Relaxed structures from a DFT study of F on O's site next to a vacancy of O in Al2O3 (R-3c)

They can include metastable forms and reference structures, such as a clean host or a free molecule. Learned potentials proposed many of the starting structures, and made any amorphous part.

A periodic cell (Al76FO112, charge +2, net moment 1 μB), relaxed in HSE06:
189
Lattice="4.7596 10.9917 -4.3321 7.1393 -9.6178 -4.3321 -11.8989 -1.374 -4.3321" pbc="T T T"
Al -0.008 0.005 -11.076
Al -0.002 -2.739 -10.592
Al -2.382 1.379 -10.597
Al 2.362 1.368 -10.584
O -0.736 -1.261 -9.751
O -0.74 1.262 -9.753
O 4.031 1.26 -9.757
O -3.112 2.865 -9.757
O -3.108 5.393 -9.75
O -3.099 -5.398 -9.749
O -0.917 -4.124 -9.747
O -3.105 -2.867 -9.749
O 1.647 -2.866 -9.742
O 4.03 -1.263 -9.735
O -3.328 0.015 -9.745
O 1.449 0.001 -9.736
O 6.217 -0.005 -9.737
O 1.647 2.862 -9.738
O -0.927 4.126 -9.749
Al 4.755 2.747 -8.987
Al -4.759 -5.501 -8.904
Al 0.015 -5.451 -8.868
Al -2.371 -1.387 -8.907
Al 2.372 -1.373 -8.906
Al 7.146 -1.384 -8.907
Al -0.011 2.748 -8.914
Al -4.727 2.81 -8.928
Al -2.389 6.895 -8.914
Al -4.768 -8.24 -8.419
Al -2.387 -4.123 -8.42
Al 2.394 -4.113 -8.42
Al -4.698 -0.033 -8.414
Al -0.013 -0.003 -8.432
Al 4.761 -0.015 -8.424
Al 9.528 -0.011 -8.425
Al -2.363 4.144 -8.429
Al 2.365 4.126 -8.427
Al -4.757 8.261 -8.42
O -3.845 -9.612 -7.58
O -6.425 -8.359 -7.586
O -1.674 -8.333 -7.563
O -4.039 -6.756 -7.579
O 0.711 -6.808 -7.649
O -6.217 -5.496 -7.581
O -1.451 -5.5 -7.588
O 3.29 -5.503 -7.588
O -4.032 -4.235 -7.578
O 0.739 -4.246 -7.577
O 5.474 -4.238 -7.583
O -6.407 -2.632 -7.587
O -1.642 -2.642 -7.583
O 3.11 -2.624 -7.581
O 7.87 -2.649 -7.58
O -3.824 -1.392 -7.58
O 0.927 -1.365 -7.58
O 5.687 -1.377 -7.577
O 10.448 -1.386 -7.585
O -6.365 -0.115 -7.605
O -1.664 -0.113 -7.588
O 3.122 -0.082 -7.552
O 7.881 -0.133 -7.588
O -4.052 1.495 -7.573
O 0.701 1.485 -7.589
O 5.503 1.489 -7.593
O 10.234 1.485 -7.58
O 3.296 2.733 -7.591
O 8.027 2.745 -7.557
O -6.223 2.783 -7.594
O -1.472 2.753 -7.584
O -4.035 4.027 -7.598
O 0.722 4.007 -7.58
O 5.478 4.022 -7.596
O -6.399 5.629 -7.581
O -1.652 5.617 -7.58
O 3.126 5.578 -7.553
O -3.835 6.883 -7.581
O 0.934 6.855 -7.58
O -6.414 8.14 -7.581
O -1.647 8.133 -7.577
O -4.045 9.731 -7.549
Al 2.378 -6.882 -6.758
Al 7.159 1.321 -6.763
Al 2.321 1.382 -6.765
Al 4.795 5.538 -6.765
Al -7.141 -6.864 -6.748
Al -2.397 -6.86 -6.736
Al 4.761 -2.75 -6.737
Al 9.52 -2.753 -6.732
Al -4.777 -2.747 -6.734
Al 0.007 -2.743 -6.74
Al -2.384 1.375 -6.738
Al -4.754 5.522 -6.739
Al -0.006 5.493 -6.741
Al -2.385 9.601 -6.734
Al 4.76 2.747 -6.437
Al -4.764 -5.49 -6.257
Al 4.751 -5.496 -6.256
Al -2.376 -1.385 -6.261
Al 2.387 -1.372 -6.259
Al 7.143 -1.396 -6.261
Al -9.533 2.73 -6.291
Al -4.757 2.782 -6.315
Al -0.027 2.753 -6.268
Al -2.378 6.869 -6.258
Al 2.378 6.862 -6.26
Al 7.154 6.898 -6.27
Al 2.391 -9.633 -6.226
Al -0.011 -5.487 -6.245
Al -7.16 -1.238 -6.212
O 4.034 -9.736 -5.405
O 1.649 -8.133 -5.431
O 6.411 -8.131 -5.415
O -0.924 -6.866 -5.424
O 3.829 -6.879 -5.416
O -3.104 -5.605 -5.411
O 1.643 -5.619 -5.433
O 6.405 -5.611 -5.417
O -5.49 -4 -5.413
O -0.728 -4.009 -5.414
O 4.027 -4.009 -5.419
O 6.216 -2.754 -5.415
O -8.057 -2.708 -5.412
O -3.306 -2.746 -5.409
O 1.459 -2.743 -5.424
O -10.251 -1.476 -5.415
O -5.485 -1.452 -5.416
O -0.725 -1.485 -5.419
O 4.032 -1.48 -5.415
O -3.109 0.104 -5.415
O 1.674 0.131 -5.413
O 6.427 0.117 -5.433
O -10.434 1.382 -5.422
O -0.932 1.373 -5.418
O -3.132 2.632 -5.424
O 1.642 2.621 -5.438
O -5.507 4.21 -5.433
O -0.736 4.233 -5.415
O -3.313 5.492 -5.419
O 1.458 5.491 -5.416
O 6.207 5.512 -5.437
O 4.035 6.729 -5.41
O -0.728 6.754 -5.414
O 1.66 8.345 -5.415
O 6.415 8.366 -5.418
O 3.841 9.613 -5.418
O -7.872 0.154 -5.292
F -5.562 1.38 -5.34
O 3.942 1.475 -5.288
O 6.282 2.683 -5.303
O 4.063 4.104 -5.297
Al 4.764 -8.248 -4.576
Al -2.376 -4.115 -4.574
Al 2.381 -4.118 -4.586
Al -9.53 0.004 -4.568
Al -0.015 -0.004 -4.573
Al -2.39 4.115 -4.576
Al 2.309 4.118 -4.583
Al 4.771 8.262 -4.575
Al -4.683 -0.083 -4.5
Al 4.798 -0.06 -4.549
Al 2.389 -6.866 -4.105
Al -4.759 -2.777 -4.087
Al 4.764 -2.755 -4.083
Al 0.008 -2.733 -4.096
Al 2.319 1.342 -4.077
Al -2.373 1.374 -4.09
Al -0.024 5.501 -4.089
Al 4.759 5.566 -4.078
Al -7.187 1.274 -4.033
Al 4.754 2.747 -3.883
O 3.103 -5.379 -3.258
O 0.933 -4.104 -3.264
O 0.741 -1.248 -3.256
O -1.461 -0.008 -3.25
O -1.663 2.86 -3.252
O 3.07 2.857 -3.276
O 0.909 4.118 -3.258
O -1.638 -2.874 -3.246
O 3.114 -2.849 -3.25
O -4.018 -1.294 -3.23
O -6.184 -0.017 -3.239
O 3.314 0.035 -3.236
O -4.022 1.239 -3.248
O 0.703 1.267 -3.249
O 3.121 5.364 -3.228
Al -2.363 -1.389 -2.4
Al 2.401 -1.356 -2.399
Al -0.023 2.75 -2.399
Al 0.002 0 -1.924

A periodic cell (Al76FO112, charge +3), relaxed in HSE06:
189
Lattice="4.7596 10.9917 -4.3321 7.1393 -9.6178 -4.3321 -11.8989 -1.374 -4.3321" pbc="T T T"
Al -0.007 -0.004 -11.073
Al -0.008 -2.748 -10.591
Al -2.376 1.377 -10.596
Al 2.353 1.371 -10.566
O -0.911 -4.14 -9.753
O 1.65 -2.868 -9.751
O 4.028 -1.263 -9.75
O 4.031 1.265 -9.76
O -0.922 4.13 -9.759
O -3.103 5.401 -9.769
O -3.099 -5.39 -9.737
O -3.106 -2.866 -9.748
O -0.734 -1.261 -9.744
O -3.308 0.017 -9.726
O 1.45 -0.005 -9.743
O 6.204 -0.008 -9.733
O -0.738 1.26 -9.735
O -3.107 2.859 -9.747
O 1.645 2.862 -9.731
Al -4.761 2.762 -8.991
Al -4.764 -5.489 -8.902
Al 0.029 -5.501 -8.921
Al -2.386 -1.38 -8.945
Al 2.378 -1.377 -8.904
Al 7.144 -1.388 -8.887
Al 4.748 2.747 -8.894
Al 0.001 2.752 -8.914
Al -2.395 6.891 -8.916
Al -2.35 4.171 -8.474
Al -4.767 -8.235 -8.412
Al -2.368 -4.148 -8.434
Al 2.397 -4.121 -8.425
Al -4.754 -0.001 -8.418
Al 0 -0.009 -8.424
Al 4.753 -0.005 -8.406
Al 9.522 -0.006 -8.4
Al 2.375 4.118 -8.408
Al -4.766 8.259 -8.435
O 0.766 -6.825 -7.652
O -3.855 -9.622 -7.58
O -6.419 -8.353 -7.587
O -1.73 -8.353 -7.553
O -4.039 -6.752 -7.575
O -6.215 -5.48 -7.583
O -1.435 -5.531 -7.595
O 3.31 -5.512 -7.6
O 0.746 -4.272 -7.593
O -4.018 -4.233 -7.579
O 5.483 -4.227 -7.582
O -1.623 -2.665 -7.604
O -6.406 -2.604 -7.572
O 3.109 -2.637 -7.585
O 7.87 -2.637 -7.573
O -3.821 -1.38 -7.566
O 0.92 -1.384 -7.585
O 5.683 -1.371 -7.572
O 10.449 -1.376 -7.575
O 3.101 -0.111 -7.58
O 7.867 -0.107 -7.571
O 0.703 1.481 -7.568
O 5.486 1.487 -7.578
O 10.241 1.487 -7.575
O 3.299 2.745 -7.577
O 8.056 2.749 -7.582
O -1.454 2.79 -7.602
O 0.726 4.007 -7.575
O 5.488 4.005 -7.58
O -4.01 4.078 -7.646
O -6.403 5.609 -7.584
O -1.643 5.629 -7.591
O 3.116 5.597 -7.576
O 0.938 6.839 -7.571
O -3.828 6.902 -7.593
O -6.409 8.134 -7.584
O -1.645 8.145 -7.582
O -4.031 9.753 -7.598
O -6.377 -0.051 -7.516
O -1.674 -0.12 -7.55
O -4.034 1.476 -7.481
O -6.176 2.722 -7.525
Al -7.275 1.389 -6.869
Al -7.139 -6.857 -6.766
Al -2.31 1.436 -6.826
Al -4.76 5.577 -6.757
Al 2.384 -6.874 -6.748
Al -2.412 -6.849 -6.709
Al -4.755 -2.758 -6.748
Al 0.038 -2.776 -6.749
Al 4.759 -2.743 -6.736
Al 9.521 -2.746 -6.742
Al 2.37 1.371 -6.749
Al 7.136 1.376 -6.737
Al 0 5.485 -6.729
Al 4.762 5.496 -6.744
Al -2.407 9.6 -6.722
Al -4.616 2.946 -6.413
Al -4.762 -5.49 -6.263
Al -0.008 -5.498 -6.251
Al -2.328 -1.505 -6.344
Al -7.126 -1.36 -6.255
Al 2.378 -1.375 -6.26
Al 4.751 2.745 -6.258
Al -9.544 2.765 -6.26
Al 0.01 2.758 -6.261
Al -2.363 6.874 -6.26
Al 7.139 6.889 -6.272
Al 4.762 -5.483 -6.244
Al 7.135 -1.373 -6.247
Al 2.384 6.859 -6.242
Al 2.378 -9.636 -6.12
O 4.037 -9.724 -5.412
O 1.649 -8.135 -5.426
O 6.412 -8.128 -5.423
O -0.918 -6.879 -5.428
O 3.834 -6.892 -5.449
O -3.109 -5.606 -5.412
O 1.649 -5.624 -5.436
O 6.415 -5.607 -5.408
O -5.489 -3.991 -5.418
O -0.726 -4.015 -5.424
O 4.027 -4.009 -5.418
O -3.298 -2.753 -5.406
O 1.452 -2.752 -5.423
O -8.056 -2.719 -5.419
O 6.214 -2.741 -5.407
O -10.239 -1.469 -5.43
O -0.749 -1.495 -5.423
O 4.025 -1.483 -5.411
O -5.467 -1.444 -5.398
F -3.206 -0.022 -5.392
O 1.634 0.108 -5.418
O 6.41 0.124 -5.392
O -7.764 0.18 -5.398
O -1.001 1.348 -5.426
O -10.424 1.376 -5.415
O 3.834 1.377 -5.403
O -7.771 2.579 -5.431
O -3.125 2.593 -5.422
O 1.635 2.628 -5.42
O 6.41 2.639 -5.399
O -5.458 4.209 -5.436
O -0.738 4.224 -5.415
O 4.04 4.225 -5.388
O -3.302 5.493 -5.435
O 1.454 5.491 -5.407
O 6.211 5.502 -5.417
O -0.724 6.755 -5.412
O 4.034 6.754 -5.407
O 1.662 8.351 -5.394
O 6.415 8.37 -5.422
O 3.84 9.628 -5.417
Al 4.769 -8.239 -4.566
Al -2.36 -4.138 -4.56
Al 2.379 -4.125 -4.583
Al -9.554 -0.008 -4.563
Al -0.019 -0.021 -4.581
Al 4.747 -0.006 -4.584
Al 2.362 4.122 -4.586
Al -2.372 4.154 -4.562
Al 4.765 8.25 -4.577
Al -4.739 -0.225 -4.324
Al 2.377 -6.868 -4.091
Al -4.754 -2.846 -4.074
Al 0.003 -2.756 -4.089
Al 4.757 -2.738 -4.09
Al 2.34 1.353 -4.118
Al 0 5.503 -4.08
Al 4.755 5.511 -4.093
Al -7.296 1.375 -3.968
Al -2.327 1.454 -4.025
O -4.053 1.221 -3.367
O 3.107 -5.383 -3.261
O 0.927 -4.125 -3.255
O 3.106 -2.848 -3.256
O 0.716 -1.253 -3.256
O -6.222 0.027 -3.273
O -1.506 -0.003 -3.277
O 0.693 1.262 -3.265
O 3.037 2.856 -3.273
O -1.645 -2.872 -3.243
O -4.029 -1.349 -3.174
O 3.312 0.033 -3.24
O -1.639 2.892 -3.239
O 0.914 4.131 -3.242
O 3.12 5.366 -3.229
Al -2.35 -1.402 -2.372
Al 2.383 -1.363 -2.418
Al 0.011 2.757 -2.392
Al 0.003 0.008 -1.928

A periodic cell (Al76FO112, charge +1), relaxed in HSE06:
189
Lattice="4.7596 10.9917 -4.3321 7.1393 -9.6178 -4.3321 -11.8989 -1.374 -4.3321" pbc="T T T"
Al -0.002 -0.004 -11.073
Al 0.01 -2.756 -10.594
Al -2.378 1.378 -10.593
Al 2.372 1.373 -10.581
O -0.917 -4.13 -9.752
O -3.105 -2.865 -9.754
O -0.922 4.13 -9.752
O -3.104 -5.386 -9.747
O 1.655 -2.875 -9.745
O -0.726 -1.263 -9.748
O 4.029 -1.266 -9.747
O -3.298 0 -9.747
O 1.455 -0.003 -9.744
O 6.213 0.001 -9.748
O -0.732 1.261 -9.737
O 4.025 1.26 -9.742
O -3.105 2.857 -9.74
O 1.65 2.861 -9.742
O -3.109 5.388 -9.748
Al -4.76 -5.491 -8.902
Al 0.013 -5.495 -8.905
Al -2.38 -1.378 -8.945
Al 2.38 -1.382 -8.906
Al 7.137 -1.374 -8.907
Al 4.761 2.746 -8.901
Al -4.752 2.751 -8.892
Al 0.005 2.759 -8.913
Al -2.378 6.879 -8.906
Al -4.761 -8.239 -8.414
Al -2.376 -4.139 -8.437
Al 2.388 -4.127 -8.427
Al -4.757 -0.009 -8.425
Al 0.006 -0.002 -8.424
Al 4.758 0.001 -8.417
Al 9.52 0 -8.426
Al -2.384 4.143 -8.436
Al 2.385 4.123 -8.417
Al -4.76 8.236 -8.421
O -3.844 -9.619 -7.579
O -6.411 -8.354 -7.58
O -1.676 -8.354 -7.574
O -4.032 -6.754 -7.578
O 0.733 -6.769 -7.588
O -6.217 -5.489 -7.58
O -1.451 -5.505 -7.584
O 3.313 -5.505 -7.59
O -4.025 -4.231 -7.583
O 0.74 -4.248 -7.582
O 5.489 -4.227 -7.582
O -1.625 -2.654 -7.605
O -6.412 -2.631 -7.581
O 3.109 -2.639 -7.582
O 7.87 -2.634 -7.584
O -3.821 -1.383 -7.575
O 0.923 -1.378 -7.582
O 5.683 -1.371 -7.581
O 10.445 -1.375 -7.586
O -6.404 -0.108 -7.569
O -1.662 -0.114 -7.559
O 3.107 -0.114 -7.579
O 7.869 -0.11 -7.582
O 0.721 1.487 -7.572
O 5.49 1.487 -7.577
O 10.248 1.486 -7.581
O -6.21 2.721 -7.567
O 3.303 2.748 -7.577
O 8.064 2.749 -7.581
O -1.437 2.781 -7.596
O -4.02 3.981 -7.574
O 0.736 4.016 -7.578
O 5.49 4.009 -7.579
O -6.406 5.598 -7.58
O -1.648 5.616 -7.585
O 3.109 5.611 -7.58
O -3.837 6.861 -7.581
O 0.922 6.881 -7.585
O -6.411 8.127 -7.581
O -1.654 8.142 -7.583
O -4.037 9.731 -7.582
O -4.006 1.448 -7.549
Al -7.166 1.364 -6.754
Al -2.324 1.442 -6.812
Al -7.138 -6.865 -6.743
Al -2.39 -6.863 -6.729
Al 2.38 -6.866 -6.736
Al -4.766 -2.753 -6.741
Al 0.032 -2.766 -6.742
Al 4.76 -2.744 -6.74
Al 9.523 -2.748 -6.748
Al 2.383 1.373 -6.74
Al 7.142 1.375 -6.741
Al -4.753 5.466 -6.744
Al 0.002 5.505 -6.743
Al 4.76 5.495 -6.736
Al -2.396 9.61 -6.725
Al -4.76 -5.489 -6.257
Al -0.003 -5.501 -6.252
Al -2.334 -1.481 -6.34
Al -7.144 -1.378 -6.262
Al 2.383 -1.372 -6.258
Al 7.139 -1.376 -6.261
Al 4.765 2.748 -6.252
Al -9.519 2.752 -6.259
Al 0.018 2.759 -6.256
Al -2.382 6.868 -6.262
Al 2.381 6.873 -6.256
Al 7.137 6.869 -6.255
Al 2.383 -9.624 -6.243
Al 4.765 -5.483 -6.247
Al -4.791 2.663 -6.204
O 4.032 -9.725 -5.42
O 1.656 -8.133 -5.42
O 6.41 -8.13 -5.42
O -0.922 -6.872 -5.414
O 3.841 -6.871 -5.423
O -3.108 -5.605 -5.414
O 1.653 -5.61 -5.418
O 6.416 -5.604 -5.407
O -5.486 -3.995 -5.418
O -0.729 -4.01 -5.419
O 4.029 -4.007 -5.414
O -8.065 -2.745 -5.415
O -3.296 -2.743 -5.423
O 1.455 -2.747 -5.416
O 6.217 -2.746 -5.415
O -10.25 -1.485 -5.419
O -5.492 -1.465 -5.415
O -0.742 -1.489 -5.426
O 4.03 -1.484 -5.415
F -3.138 0.003 -5.42
O -7.854 0.122 -5.41
O 1.644 0.112 -5.416
O 6.416 0.112 -5.409
O -10.436 1.374 -5.413
O -0.966 1.354 -5.424
O 3.837 1.374 -5.411
O -7.846 2.622 -5.413
O -3.092 2.571 -5.404
O 1.648 2.634 -5.41
O 6.42 2.635 -5.402
O -5.478 4.207 -5.41
O -0.731 4.228 -5.415
O 4.034 4.231 -5.408
O -3.3 5.484 -5.421
O 1.456 5.498 -5.415
O 6.218 5.492 -5.406
O -0.73 6.757 -5.417
O 4.031 6.757 -5.415
O 1.646 8.362 -5.422
O 6.408 8.357 -5.418
O 3.833 9.622 -5.424
Al 4.761 -8.242 -4.57
Al -2.382 -4.124 -4.568
Al 2.38 -4.122 -4.57
Al -9.532 -0.009 -4.567
Al -0.005 -0.009 -4.58
Al 4.758 -0.001 -4.577
Al -4.923 0.076 -4.556
Al -2.376 4.135 -4.574
Al 2.38 4.125 -4.574
Al 4.757 8.244 -4.577
Al 2.381 -6.869 -4.088
Al -0.004 -2.754 -4.089
Al -4.76 -2.728 -4.089
Al 4.757 -2.746 -4.092
Al -7.197 1.392 -4.066
Al 2.372 1.369 -4.094
Al 0.002 5.5 -4.091
Al 4.764 5.492 -4.09
Al -2.339 1.451 -4.014
O -1.656 -2.854 -3.253
O 3.105 -2.858 -3.25
O 0.716 -1.258 -3.255
O -4.047 -1.233 -3.264
O -1.485 0.007 -3.276
O -4.021 1.262 -3.276
O 0.713 1.263 -3.256
O 3.109 -5.384 -3.248
O 0.922 -4.124 -3.248
O -6.251 0.025 -3.23
O 3.3 0.004 -3.246
O -1.627 2.893 -3.232
O 3.098 2.856 -3.248
O 0.926 4.127 -3.247
O 3.115 5.377 -3.245
Al -2.393 -1.372 -2.412
Al 2.375 -1.375 -2.408
Al 0.02 2.757 -2.389
Al -0.001 0.001 -1.925

A periodic cell (Al76FO112, charge +1), relaxed in HSE06:
189
Lattice="4.7596 10.9917 -4.3321 7.1393 -9.6178 -4.3321 -11.8989 -1.374 -4.3321" pbc="T T T"
Al -0.077 -0.095 -10.982
Al -0.001 -2.784 -10.587
Al -2.394 1.378 -10.584
Al 2.464 1.361 -10.534
O 4.026 -1.251 -9.757
O 1.445 0.012 -9.768
O 6.221 -0.003 -9.751
O 1.641 2.827 -9.777
O -3.109 2.865 -9.751
O -0.923 4.117 -9.754
O -3.111 -5.398 -9.748
O -0.927 -4.137 -9.746
O -3.11 -2.872 -9.745
O 1.647 -2.858 -9.748
O -0.735 -1.294 -9.723
O -3.299 -0.005 -9.746
O -0.737 1.244 -9.748
O 4.066 1.267 -9.734
O -3.11 5.39 -9.75
Al -4.756 -5.467 -8.91
Al 0.001 -5.502 -8.901
Al -2.395 -1.387 -8.892
Al 2.379 -1.375 -8.906
Al 7.14 -1.375 -8.91
Al -0.004 2.743 -8.906
Al -4.76 2.753 -8.906
Al 4.777 2.76 -8.891
Al -2.39 6.878 -8.907
Al -4.833 -8.166 -8.498
Al -2.374 -4.127 -8.421
Al 2.374 -4.121 -8.426
Al -4.756 0.003 -8.426
Al -0.005 0.001 -8.383
Al 4.77 0 -8.419
Al 9.515 -0.007 -8.427
Al -2.38 4.126 -8.423
Al 2.383 4.121 -8.423
Al -4.766 8.279 -8.416
O -6.411 -8.351 -7.589
O -1.696 -8.378 -7.593
O -4.036 -6.782 -7.603
O 0.722 -6.763 -7.577
O -6.214 -5.501 -7.591
O -1.461 -5.505 -7.581
O 3.296 -5.495 -7.585
O -4.03 -4.245 -7.582
O 0.724 -4.237 -7.581
O 5.484 -4.235 -7.586
O -6.409 -2.638 -7.584
O -1.654 -2.641 -7.576
O 3.106 -2.633 -7.586
O 7.867 -2.64 -7.584
O -3.837 -1.377 -7.582
O 0.923 -1.372 -7.58
O 5.683 -1.375 -7.586
O 10.442 -1.377 -7.577
O -6.405 -0.113 -7.591
O -1.654 -0.115 -7.574
O 3.106 -0.107 -7.592
O 7.869 -0.114 -7.583
O -4.03 1.489 -7.584
O 0.731 1.486 -7.581
O 5.493 1.489 -7.577
O 10.249 1.482 -7.576
O -1.455 2.746 -7.587
O 3.302 2.747 -7.587
O 8.066 2.75 -7.581
O -6.215 2.753 -7.583
O -4.03 4.015 -7.583
O 0.73 4.005 -7.591
O 5.49 4.014 -7.581
O -6.41 5.614 -7.582
O -1.654 5.612 -7.584
O 3.108 5.607 -7.584
O -3.843 6.887 -7.584
O 0.922 6.867 -7.586
O -1.656 8.137 -7.589
O -6.423 8.15 -7.573
O -4.077 9.778 -7.571
F -3.985 -9.623 -7.538
Al -7.148 -6.862 -6.736
Al -2.39 -6.872 -6.745
Al 2.377 -6.871 -6.739
Al -4.756 -2.751 -6.74
Al -0.001 -2.753 -6.735
Al 9.515 -2.759 -6.742
Al 4.757 -2.744 -6.744
Al -7.121 1.377 -6.75
Al -2.383 1.376 -6.741
Al 2.385 1.376 -6.738
Al 7.14 1.371 -6.738
Al -4.755 5.502 -6.744
Al -0.001 5.495 -6.746
Al 4.76 5.5 -6.738
Al -2.375 9.613 -6.748
Al 2.381 -9.618 -6.258
Al -4.77 -5.494 -6.254
Al -0.004 -5.499 -6.254
Al 4.739 -5.485 -6.274
Al -7.123 -1.383 -6.273
Al -2.381 -1.377 -6.251
Al 2.379 -1.374 -6.257
Al 7.141 -1.373 -6.263
Al 0.001 2.749 -6.258
Al 4.764 2.749 -6.253
Al -4.757 2.754 -6.259
Al -2.381 6.873 -6.261
Al 2.379 6.87 -6.259
Al 7.134 6.88 -6.255
Al -9.528 2.723 -6.249
O 4.034 -9.728 -5.415
O 1.659 -8.13 -5.413
O 6.427 -8.108 -5.409
O -0.93 -6.883 -5.421
O 3.843 -6.865 -5.417
O -3.114 -5.623 -5.422
O 1.649 -5.608 -5.415
O 6.426 -5.594 -5.445
O -5.494 -4.009 -5.419
O -0.73 -4.014 -5.414
O 4.029 -4.007 -5.418
O -3.303 -2.754 -5.417
O -8.07 -2.727 -5.41
O 1.455 -2.746 -5.414
O 6.214 -2.743 -5.42
O -5.483 -1.487 -5.419
O -0.729 -1.487 -5.412
O 4.03 -1.483 -5.419
O -10.259 -1.439 -5.394
O -7.828 0.117 -5.435
O -3.107 0.112 -5.414
O 1.651 0.115 -5.415
O 6.414 0.111 -5.419
O -5.674 1.38 -5.416
O -0.92 1.376 -5.414
O 3.838 1.375 -5.417
O -7.87 2.624 -5.407
O -3.108 2.637 -5.42
O 1.653 2.638 -5.415
O 6.416 2.639 -5.417
O -5.491 4.236 -5.416
O -0.728 4.234 -5.417
O 4.033 4.234 -5.416
O -3.306 5.501 -5.42
O 1.455 5.494 -5.416
O 6.216 5.503 -5.414
O -0.73 6.759 -5.42
O 4.029 6.76 -5.414
O 1.653 8.357 -5.416
O 6.408 8.38 -5.413
O 3.838 9.626 -5.413
Al -9.486 0.112 -4.733
Al 4.744 -8.247 -4.571
Al -2.381 -4.126 -4.574
Al 2.376 -4.12 -4.572
Al -4.759 -0.001 -4.577
Al -0.002 -0.001 -4.578
Al 4.765 0.001 -4.581
Al -2.386 4.126 -4.587
Al 2.385 4.124 -4.577
Al 4.757 8.248 -4.575
Al 2.382 -6.862 -4.091
Al -4.758 -2.748 -4.094
Al -0.001 -2.745 -4.088
Al 4.755 -2.747 -4.095
Al -7.128 1.376 -4.091
Al -2.389 1.37 -4.1
Al 2.385 1.373 -4.098
Al -0.004 5.501 -4.1
Al 4.758 5.499 -4.093
O 3.107 -5.379 -3.25
O -4.031 -1.26 -3.251
O -6.224 0 -3.251
O -1.667 2.861 -3.259
O 0.923 -4.116 -3.246
O -1.651 -2.858 -3.249
O 3.109 -2.856 -3.248
O 0.731 -1.251 -3.244
O -1.454 0.01 -3.244
O 3.302 0.004 -3.247
O -4.035 1.262 -3.249
O 0.736 1.274 -3.24
O 3.11 2.852 -3.242
O 0.922 4.11 -3.246
O 3.106 5.374 -3.249
Al -0.031 2.75 -2.465
Al -2.379 -1.373 -2.41
Al 2.385 -1.372 -2.409
Al 0 0.003 -1.929
